Compound & Symmetry & Case & Functional & Remark & Result \\
\hline
SnCl₄ adsorbed on the clean Ir(111) surface & - & coverage 0.98 per nm², intact & r2SCAN+rVV10 & partly dissociated, with a bond stretched by over 18%; at best metastable, as a reacted form is lower in r2SCAN+rVV10 & sum of the net atomic Bader charges over the adsorbate -0.81 e; ΔΦ -0.07 eV \\
Cu solute atom at the [0001]-tilt Σ7 (21-30) symmetric GB in hexagonal close-packed Ru & - & one solute atom per 0.61 nm² & RPBE & the same calculation in r2SCAN missed its lab check & solute segregation energy to the lowest-energy site from a substitutional site in bulk Ru (negative if bound) -0.62 eV \\
free pair of neutral bromine and molybdenum atoms & - & lowest electronic state found, classical scattering by the repulsive part of the potential, by centre-of-mass energy & scalar-relativistic ωB97M-V & not checked against measurements & σ_MT(E = 100 eV) 4.73 Å²; σ_MT(E = 300 eV) 2.96 Å²; σ_MT(E = 1000 eV) 1.57 Å²; σ_MT(E = 3000 eV) 0.829 Å² \\
hydroxylated monoclinic HfO2(-111), with 2.3 terminal OH and 2.3 bridging OH per nm² & - & O atom (bonded to S, and to Hf of the surface; one of 2 alike) of intact adsorbed MeSO3H, coverage 0.76 per nm² & r2SCAN+rVV10 & at best metastable, as a reacted form is lower & d(O–S) 1.45 Å; bond length between adsorbate O and surface Hf 2.39 Å; z − z(top heavy atom of the adsorbate-free surface) 0.5 Å \\
diamond cubic Si & - & complex formed by Li at an interstitial site and a Si vacancy, charge +1, spin 1, about Cs symmetry, nucleus: Si with 3 Si at 2.31 to 2.35 Å and 1 Li at 2.46 Å, with the most spin, mean of 2 alike & HSE06 hybrid DFT & - & integrated spin magnetization in the atom's Voronoi volume 0.380 electrons; atomic s spin population ρ_s (PAW sphere) 0.013 electrons; site-projected net spin of p character (PAW sphere) 0.155 electrons; N_d↑ − N_d↓ in the atom's PAW sphere 0.002 electrons \\
complex formation equilibrium NH₃ + [Pb(NH₃)₄(H₂O)]²⁺ ⇌ [Pb(NH₃)₅]²⁺ + H₂O in aqueous medium & - & - & DLPNO-CCSD(T)/CBS//B3LYP-D4 plus ωB97M-V/SMD solvation with no outer waters & the same calculation in ωB97M-V/SMD missed its lab check; the method's mean absolute error on like measurements is 9.5 log units & log stability constant (log₁₀ K) at 25 °C -0.3 \\
alpha-Al₂O₃ & No. 167 & complex formed by the Al vacancy and a F-on-O substitution, charge -1, spin 1/2, about C1 symmetry, nucleus: O with 3 Al at 1.76 to 1.84 Å, 3.13 Å from the atom with the most spin & r2SCAN on HSE06 geometries & - & ¹⁷O C_Q 1.51 MHz; integrated spin magnetization in the atom's Voronoi volume 0.059 electrons \\
amorphous In-Ga-Zn-O (In:Ga:Zn = 3:2:1) & - & In atom (neighbours O at 2.07, 2.09, 2.14, 2.14 and 2.23 Å; nearest metal Ga at 3.11 Å; 4.77 Å from the defect) at an O vacancy (charge +1; the missing O was bonded to 1 In, 1 Ga and 2 Zn; nearest metals Ga at 1.9 Å, Zn at 2.2 Å, Zn at 2.2 Å, In at 2.4 Å and In at 3.5 Å) & HSE06 on r2SCAN geometries & not checked against measurements; a learned potential made the glass; it may ionize in a larger cell; this method's Ga and In couplings were 30 to 70% too small in two measured radicals; the isotropic part lacks core polarization; this form is never the stable one in HSE06 & ¹¹⁵In isotropic hyperfine coupling constant 87.0 MHz; weakest principal hyperfine coupling to the indium-115 nucleus 83.0 MHz; middle eigenvalue of the In-115 hyperfine matrix (ordered by magnitude) 84.0 MHz; ¹¹⁵In HFCC (largest-magnitude principal component) 96.0 MHz \\